Calculated properties

Compound	Symmetry	Method	Result
Ca2NiPaO6	C2/m, no. 12	r2SCAN+U	field gradient Vzz (Ca) -1.97 ×10²¹ V/m²; field gradient's asymmetry (Ca) 0.51; quadrupole coupling size (Ca) 1.94 MHz; highest NQR line (Ca) 0.405 MHz; field gradient Vzz (Ni) -0.22 ×10²¹ V/m²; field gradient's asymmetry (Ni) 0.54
In4SnS7	Pc, no. 7	r2SCAN+rVV10	field gradient Vzz (Sn) -14.4 ×10²¹ V/m²; field gradient's asymmetry (Sn) 0.52
La2Pt4Ge3P	P-4m2	r2SCAN	field gradient Vzz (La) 1.81 ×10²¹ V/m²; field gradient's asymmetry (La) 0.82; quadrupole coupling size (La) 9.02 MHz; highest NQR line (La) 1.79 MHz; field gradient Vzz (P) -2.82 ×10²¹ V/m²; field gradient's asymmetry (P) 0.00
Na2TlCrF8	Cmmm	r2SCAN+U	field gradient Vzz (Na) 0.42 ×10²¹ V/m²; field gradient's asymmetry (Na) 0.34; quadrupole coupling size (Na) 1.05 MHz; highest NQR line (Na) 0.537 MHz; field gradient Vzz (Tl) 33.4 ×10²¹ V/m²; field gradient's asymmetry (Tl) 0.76
WSiO5	C2/c	r2SCAN	field gradient Vzz (W) -10.4 ×10²¹ V/m²; field gradient's asymmetry (W) 0.91; field gradient Vzz (Si) 1.36 ×10²¹ V/m²; field gradient's asymmetry (Si) 0.73
Na2ZrSe2S	C2/m, no. 12	r2SCAN	field gradient Vzz (Zr) 0.84 ×10²¹ V/m²; field gradient's asymmetry (Zr) 0.89; quadrupole coupling size (Zr) 3.59 MHz; highest NQR line (Zr) 0.967 MHz; field gradient Vzz (Se) -3.64 ×10²¹ V/m²; field gradient's asymmetry (Se) 0.12
Ca2MgAg5	I4/mmm, no. 139	r2SCAN	field gradient Vzz (Ca) -0.59 ×10²¹ V/m²; field gradient's asymmetry (Ca) 0.00; quadrupole coupling size (Ca) 0.579 MHz; highest NQR line (Ca) 0.124 MHz; field gradient Vzz (Mg) 0.19 ×10²¹ V/m²; field gradient's asymmetry (Mg) 0.00
ordered CaTe0.5Se0.5	R-3m, no. 166	r2SCAN+rVV10	field gradient Vzz (Se) -2.52 ×10²¹ V/m²; field gradient's asymmetry (Se) 0.00
K3RhO4	P-1, no. 2	r2SCAN	field gradient Vzz (Rh) -31.4 ×10²¹ V/m²; field gradient's asymmetry (Rh) 0.15
TiFeB3	Cmcm, no. 63	r2SCAN	field gradient Vzz (Ti) -1.59 ×10²¹ V/m²; field gradient's asymmetry (Ti) 0.63; quadrupole coupling size (Ti) 9.47 MHz; highest NQR line (Ti) 1.94 MHz; field gradient Vzz (Fe) -5.35 ×10²¹ V/m²; field gradient's asymmetry (Fe) 0.27
C17H15NO2S	P-1, no. 2	r2SCAN+rVV10	field gradient Vzz (N) -6.72 ×10²¹ V/m²; field gradient's asymmetry (N) 0.50; quadrupole coupling size (N) 3.32 MHz; highest NQR line (N) 2.91 MHz; field gradient Vzz (S) -25.0 ×10²¹ V/m²; field gradient's asymmetry (S) 0.69
LaMn4S8	R-3m, no. 166	r2SCAN	field gradient Vzz (La) -17.4 ×10²¹ V/m²; field gradient's asymmetry (La) 0.00; quadrupole coupling size (La) 86.5 MHz; highest NQR line (La) 18.5 MHz
LiTlUBr6	P-31c, no. 163	r2SCAN+U	field gradient Vzz (Br) 8.75 ×10²¹ V/m²; field gradient's asymmetry (Br) 0.86; quadrupole coupling size (Br) 65.3 MHz; highest NQR line (Br) 36.5 MHz
Cu5Au5Al2	C2/m, no. 12	r2SCAN	field gradient Vzz (Al) -0.78 ×10²¹ V/m²; field gradient's asymmetry (Al) 0.53; quadrupole coupling size (Al) 2.75 MHz; highest NQR line (Al) 0.786 MHz
La3Rh4In2	C2/m, no. 12	r2SCAN	field gradient Vzz (In) 17.2 ×10²¹ V/m²; field gradient's asymmetry (In) 0.20; quadrupole coupling size (In) 321 MHz; highest NQR line (In) 53.3 MHz
Y3Mg3RhPdCu	P-6, no. 174	r2SCAN	field gradient Vzz (Y) 3.62 ×10²¹ V/m²; field gradient's asymmetry (Y) 0.64; field gradient Vzz (Mg) -0.37 ×10²¹ V/m²; field gradient's asymmetry (Mg) 0.44; quadrupole coupling size (Mg) 1.78 MHz; highest NQR line (Mg) 0.515 MHz
Y3InO	Ama2, no. 40	r2SCAN+rVV10	field gradient Vzz (In) -5.94 ×10²¹ V/m²; field gradient's asymmetry (In) 0.83; quadrupole coupling size (In) 111 MHz; highest NQR line (In) 17.4 MHz; field gradient Vzz (O) -1.53 ×10²¹ V/m²; field gradient's asymmetry (O) 0.08
MnPd3Pt	Cmcm, no. 63	r2SCAN	field gradient Vzz (Mn) 2.10 ×10²¹ V/m²; field gradient's asymmetry (Mn) 0.04; quadrupole coupling size (Mn) 16.8 MHz; highest NQR line (Mn) 5.02 MHz
Al2PuCmO6	Cm, no. 8	r2SCAN+U	field gradient Vzz (Al) 0.27 ×10²¹ V/m²; field gradient's asymmetry (Al) 0.12; quadrupole coupling size (Al) 0.961 MHz; highest NQR line (Al) 0.287 MHz
BaSb2Te4	Fdd2, no. 43	r2SCAN+rVV10	field gradient Vzz (Ba) -3.85 ×10²¹ V/m²; field gradient's asymmetry (Ba) 0.61; quadrupole coupling size (Ba) 21.9 MHz; highest NQR line (Ba) 11.6 MHz; field gradient Vzz (Sb) -11.3 ×10²¹ V/m²; field gradient's asymmetry (Sb) 0.50
Nb5H4	I4/m	r2SCAN	field gradient Vzz (H) -0.46 ×10²¹ V/m²; field gradient's asymmetry (H) 0.08; quadrupole coupling size (H) 0.032 MHz; highest NQR line (H) 0.024 MHz
TmCrB4	Pbam, no. 55	r2SCAN	field gradient Vzz (Cr) 2.24 ×10²¹ V/m²; field gradient's asymmetry (Cr) 0.67; quadrupole coupling size (Cr) 8.12 MHz; highest NQR line (Cr) 4.36 MHz
Ca4PbSn	P4/mmm	r2SCAN	field gradient Vzz (Sn) -0.147 ×10²¹ V/m²; field gradient's asymmetry (Sn) 0.00
CaHf(PO4)2	C2/m, no. 12	r2SCAN	field gradient Vzz (Ca) -4.10 ×10²¹ V/m²; field gradient's asymmetry (Ca) 0.76; quadrupole coupling size (Ca) 4.04 MHz; highest NQR line (Ca) 0.813 MHz; field gradient Vzz (Hf) -20.9 ×10²¹ V/m²; field gradient's asymmetry (Hf) 0.41
AcIrSbO	P4/nmm, no. 129	r2SCAN	field gradient Vzz (Ac) 12.4 ×10²¹ V/m²; field gradient's asymmetry (Ac) 0.00; field gradient Vzz (Sb) -10.4 ×10²¹ V/m²; field gradient's asymmetry (Sb) 0.00; quadrupole coupling size (Sb) 137 MHz; highest NQR line (Sb) 41.0 MHz
HfZrSb	Pnma, no. 62	r2SCAN	field gradient Vzz (Hf) 9.56 ×10²¹ V/m²; field gradient's asymmetry (Hf) 0.57; quadrupole coupling size (Hf) 779 MHz; highest NQR line (Hf) 161 MHz; field gradient Vzz (Zr) 3.42 ×10²¹ V/m²; field gradient's asymmetry (Zr) 0.89
Sr3Th2UN6	C2/m, no. 12	r2SCAN	field gradient Vzz (Th) 47.6 ×10²¹ V/m²; field gradient's asymmetry (Th) 0.01; quadrupole coupling size (Th) 3577 MHz; highest NQR line (Th) 1073 MHz
LiIn(CN2)2	Pbcn, no. 60	r2SCAN	field gradient Vzz (Li) 0.04 ×10²¹ V/m²; field gradient's asymmetry (Li) 0.52; quadrupole coupling size (Li) 0.039 MHz; highest NQR line (Li) 0.020 MHz; field gradient Vzz (In) 2.45 ×10²¹ V/m²; field gradient's asymmetry (In) 0.50
BiPdTe	P213	r2SCAN+rVV10	field gradient Vzz (Bi) 54.2 ×10²¹ V/m²; field gradient's asymmetry (Bi) 0.00; quadrupole coupling size (Bi) 553 MHz; highest NQR line (Bi) 92.1 MHz; field gradient Vzz (Pd) -0.74 ×10²¹ V/m²; field gradient's asymmetry (Pd) 0.00
La3RuIn	P2_1/m, no. 11	r2SCAN	field gradient Vzz (Ru) -15.2 ×10²¹ V/m²; field gradient's asymmetry (Ru) 0.17; quadrupole coupling size (Ru) 169 MHz; highest NQR line (Ru) 50.4 MHz; field gradient Vzz (In) -0.93 ×10²¹ V/m²; field gradient's asymmetry (In) 0.53
K2Ag2ThS4	C2/m, no. 12	r2SCAN+rVV10	field gradient Vzz (Th) 18.1 ×10²¹ V/m²; field gradient's asymmetry (Th) 0.11; quadrupole coupling size (Th) 1359 MHz; highest NQR line (Th) 407 MHz
C8H17NO8	P-1, no. 2	r2SCAN+rVV10	field gradient Vzz (N) -2.94 ×10²¹ V/m²; field gradient's asymmetry (N) 0.93; quadrupole coupling size (N) 1.46 MHz; highest NQR line (N) 1.43 MHz